Simulation summary

DFT (PBEsol) gives RhCo3Al4 [P4/mmm, no. 123] a B_0 of 198 GPa.
DFT (PBEsol) predicts that Ga5NAs4 [I-4] has a B_0 of 83 GPa.
PET-OMAD-S (machine-learned potential) predicts that InAl5Sb6 [C222, no. 21] has a B_0 of 50 GPa.
DFT (PBEsol) predicts that Li2CdPbO4 [I-42m, no. 121] has a B_0 of 57 GPa.
rigid-ion Morse (force field) gives SrCaSn3O8 [Cm, no. 8] a B_0 of 104 GPa.
DFT (PBEsol) predicts that CuZn2BS4 [I-4, no. 82] has a B_0 of 99 GPa.
PET-OMat-S+D3(BJ) (machine-learned potential) gives TeAsBr [P3m1, no. 156] a B_0 of 22 GPa.
PET-OMAD-S (machine-learned potential) gives InGaF6 [R-3, no. 148] a B_0 of 24 GPa.
DFT (PBEsol) gives In2P2S2Te3Se3 [P1, no. 1] a B_0 of 19 GPa.
DFT (PBEsol) gives MgCdZn3Se5 [Imm2, no. 44] a B_0 of 58 GPa.
DFT (PBEsol) predicts that AgCuZnAl [F-43m] has a B_0 of 124 GPa.
HSE06 hybrid DFT gives TaAlSn [Imma, no. 74] a B_0 of 101 GPa.
DFT (PBEsol) gives V5RuGe2 [P-4m2, no. 115] a B_0 of 221 GPa.
rVV10 gives SiGeS4 [P21, no. 4] a B_0 of 19 GPa.
PET-OMat-S (machine-learned potential) gives CrW2 [C2/m, no. 12] a B_0 of 266 GPa.
PET-MAD-S 1.6 (machine-learned potential) gives TiV2Mo9 [Immm] a B_0 of 180 GPa.
MACE-MPA-0 (machine-learned potential) gives TaSnSe2 [P-6m2, no. 187] a B_0 of 59 GPa.
DFT (PBEsol) predicts that Ru3Cu [Pmmm] has a B_0 of 296 GPa.
SevenNet-l3i5 (machine-learned potential) predicts that Ba3SrCa2F6 [C2/m, no. 12] (remark: doubtful: it relaxed to a cell whose proportions differ from the given one's by over 8%) has a B_0 of 38 GPa.
MACE-MPA-0 (machine-learned potential) predicts that Ta4Ge3P [C2, no. 5] has a B_0 of 163 GPa.
SevenNet-l3i5 (machine-learned potential) predicts that Sr2PtO4 [Cmmm, no. 65] has a B_0 of 84 GPa.
SevenNet-l3i5 (machine-learned potential) gives TaHfW3 [I4mm, no. 107] a B_0 of 222 GPa.
rVV10 gives InGa5Se5S [Cm, no. 8] a B_0 of 31 GPa.
DFT (PBEsol) gives TlGa4AlSb6 [P3m1, no. 156] a B_0 of 48 GPa.
DFT (PBEsol) gives Bi4Al3GaO12 [P-1, no. 2] a B_0 of 182 GPa.
SevenNet-0 (machine-learned potential) predicts that Mg3ZnS3Te [Pm, no. 6] has a B_0 of 47 GPa.
DFT (PBEsol) predicts that Li2MgTiSe4 [P2/m] has a B_0 of 49 GPa.
DFT (PBEsol) gives MgZnHg4Se4Te2 [Cm, no. 8] a B_0 of 48 GPa.
HSE06 hybrid DFT gives Zr3InB [Pm-3m, no. 221] a B_0 of 123 GPa.
SevenNet-l3i5 (machine-learned potential) gives Sr2HfPtO6 [C2/m, no. 12] a B_0 of 170 GPa.
HSE06 hybrid DFT predicts that Rb2TeBr4I2 [I4/m] has a B_0 of 7 GPa.
DFT (PBEsol) predicts that SrZrSb [I4/mmm, no. 139] has a B_0 of 47 GPa.